amorphous In-Ga oxide (In:Ga = 1:5), O atom (bonded to 3 Ga at 1.85 to 1.98 Å), defect-free, quenched sample 8; DFT (r2SCAN) (remark: such values missed their lab check; a learned potential made the glass); ¹⁷O quadrupolar coupling constant C_Q: 5.24 MHz; quadrupolar asymmetry: 0.67
amorphous Ga-Zn oxide (Ga:Zn = 1:5), O atom (bonded to 1 Ga and 3 Zn; 2.87 Å from the defect) at interstitial H (charge -1; as H on metal; nearest metals Zn at 1.7 Å, Zn at 1.8 Å, Zn at 2.8 Å, Zn at 3.3 Å and Zn at 3.4 Å); HSE06 on r2SCAN geometries (remark: such values missed their lab check; a learned potential made the glass; usually not the lowest form at this charge); ¹⁷O quadrupolar coupling constant C_Q: 4.17 MHz
amorphous In-Ga oxide (In:Ga = 3:1), O atom (bonded to 3 In at 2.06 to 2.17 Å), defect-free, quenched sample 8; HSE06 on r2SCAN geometries (remark: such values missed their lab check; a learned potential made the glass); ¹⁷O quadrupolar coupling constant C_Q: -3.43 MHz
a-In–Ga–Zn–O with cation ratio In:Ga:Zn = 4:1:1, O atom (bonded to 3 In and 1 Zn; 3.84 Å from the defect) at interstitial H (charge +1; as a hydroxyl; nearest metals In at 2.5 Å, Zn at 2.5 Å, In at 2.6 Å, In at 2.8 Å and In at 3.0 Å); HSE06 on r2SCAN geometries (remark: such values missed their lab check; a learned potential made the glass; the sign means little, as η is near 1); ¹⁷O quadrupolar coupling constant C_Q: 2.77 MHz
indium zinc oxide (amorphous, 1 In per 5 Zn), O atom (bonded to 4 Zn at 1.95 to 2.07 Å), defect-free, quenched sample 5; HSE06 on r2SCAN geometries (remark: such values missed their lab check; a learned potential made the glass); ¹⁷O quadrupolar coupling constant C_Q: 0.99 MHz
amorphous Ga-Zn oxide (Ga:Zn = 5:1), O atom (bonded to 3 Ga; 3.56 Å from the defect) at an O vacancy holding one H (charge +1; as H on metal; the missing O was bonded to 3 Ga; nearest metals Ga at 1.8 Å, Ga at 2.1 Å, Ga at 2.9 Å, Ga at 3.1 Å and Ga at 3.7 Å); DFT (r2SCAN) (remark: such values missed their lab check; a learned potential made the glass; includes a lasting rearrangement of the glass); ¹⁷O quadrupolar coupling constant C_Q: 5.94 MHz; quadrupolar asymmetry: 0.32
a-In–Ga–Zn–O with cation ratio In:Ga:Zn = 1:3:6, O atom (bonded to 1 Ga and 3 Zn; 2.56 Å from the defect) at an O vacancy holding one H (charge -1; as H on metal; the missing O was bonded to 4 Zn; nearest metals Zn at 1.6 Å, Zn at 1.8 Å, Zn at 1.8 Å, Zn at 2.3 Å and Zn at 3.1 Å); DFT (r2SCAN) (remark: such values missed their lab check; a learned potential made the glass; metals trap two of the electrons, and in HSE06 such forms are almost never as stable as charge +1); ¹⁷O quadrupolar coupling constant C_Q: -3.51 MHz; quadrupolar asymmetry: 0.09
a-In–Ga–Zn–O with cation ratio In:Ga:Zn = 1:1:4, O atom (bonded to 4 Zn; 3.07 Å from the defect) at an O vacancy with one H 3.8 Å away (charge -1; as H on metal; the missing O was bonded to 1 In, 1 Ga and 2 Zn; the metals nearest to the vacant site are Zn at 1.6 Å, In at 1.6 Å, Zn at 2.1 Å, Zn at 2.4 Å and Ga at 2.9 Å); HSE06 on r2SCAN geometries (remark: such values missed their lab check; a learned potential made the glass; it may ionize in a larger cell; metals trap two of the electrons, and in HSE06 such forms are almost never as stable as charge +1); ¹⁷O quadrupolar coupling constant C_Q: -2.52 MHz
indium gallium oxide (amorphous, 1 In per 2 Ga), O atom (bonded to 3 Ga; 3.36 Å from the defect) at an O vacancy holding one H (charge +1; as H on metal; the missing O was bonded to 3 In and 1 Ga; nearest metals Ga at 1.9 Å, In at 2.1 Å, In at 2.3 Å, In at 2.7 Å and In at 3.6 Å); DFT (r2SCAN) (remark: such values missed their lab check; a learned potential made the glass); ¹⁷O quadrupolar coupling constant C_Q: 4.74 MHz; quadrupolar asymmetry: 0.37
amorphous Ga-Zn oxide (Ga:Zn = 2:1), O atom (bonded to 2 Ga and 1 Zn; 2.89 Å from the defect) at an O vacancy (charge +2; the missing O was bonded to 3 Ga; nearest metals Ga at 2.1 Å, Ga at 2.1 Å, Ga at 2.6 Å, Ga at 2.8 Å and Zn at 2.9 Å); LAK on r2SCAN geometries (remark: such values missed their lab check; a learned potential made the glass); ¹⁷O quadrupolar coupling constant C_Q: 5.41 MHz
amorphous In-Ga oxide (In:Ga = 1:1), O atom (bonded to 1 In and 3 Ga at 1.94 to 2.25 Å), defect-free, quenched sample 8; HSE06 on r2SCAN geometries (remark: such values missed their lab check; a learned potential made the glass); ¹⁷O quadrupolar coupling constant C_Q: 4.47 MHz
a-In–Ga–Zn–O with cation ratio In:Ga:Zn = 2:1:2, O atom (bonded to 1 In, 1 Ga and 2 Zn; to 1 In and 2 Zn without the defect; 3.44 Å from the defect) at interstitial H (charge +1; as a hydroxyl; nearest metals Zn at 2.3 Å, Ga at 2.5 Å, Zn at 2.5 Å, In at 2.7 Å and Ga at 2.9 Å); LAK on r2SCAN geometries (remark: such values missed their lab check; a learned potential made the glass); ¹⁷O quadrupolar coupling constant C_Q: 2.34 MHz
indium zinc oxide (amorphous, 1 In per 1 Zn), O atom (bonded to 1 In and 3 Zn; 3.04 Å from the defect) at an O vacancy (charge +2; the missing O was bonded to 2 In and 2 Zn; nearest metals Zn at 2.1 Å, Zn at 2.2 Å, In at 2.3 Å, In at 2.8 Å and In at 3.3 Å); LAK on r2SCAN geometries (remark: such values missed their lab check; a learned potential made the glass); ¹⁷O quadrupolar coupling constant C_Q: -2.43 MHz
a-In–Ga–Zn–O with cation ratio In:Ga:Zn = 3:2:1, O atom (bonded to 3 In and 1 Ga; 2.86 Å from the defect) at an O vacancy holding two H (charge +2; as one H on metal and a hydroxyl; the missing O was bonded to 2 In and 1 Ga; nearest metals In at 2.0 Å, In at 2.1 Å, Ga at 2.8 Å, Ga at 3.0 Å and Ga at 3.4 Å); DFT (r2SCAN) (remark: such values missed their lab check; a learned potential made the glass); ¹⁷O quadrupolar coupling constant C_Q: 3.66 MHz; quadrupolar asymmetry: 0.29
indium gallium oxide (amorphous, 2 In per 1 Ga), O atom (bonded to 3 In at 2.01 to 2.03 Å), defect-free, quenched sample 6; HSE06 on r2SCAN geometries (remark: such values missed their lab check; a learned potential made the glass); ¹⁷O quadrupolar coupling constant C_Q: 5.64 MHz
a-In–Ga–Zn–O with cation ratio In:Ga:Zn = 1:2:1, O atom (bonded to 3 Ga; 2.97 Å from the defect) at an O vacancy (charge +2; the missing O was bonded to 2 Ga and 1 Zn; nearest metals Ga at 2.5 Å, Zn at 2.7 Å, Ga at 2.7 Å, Ga at 2.9 Å and Ga at 3.1 Å); DFT (r2SCAN) (remark: such values missed their lab check; a learned potential made the glass); ¹⁷O quadrupolar coupling constant C_Q: 6.22 MHz; quadrupolar asymmetry: 0.08